r2SCAN+rVV10 run on Cu2ZnMn3O8 [P4332] finished: shear modulus = 64 GPa, Young's modulus = 171 GPa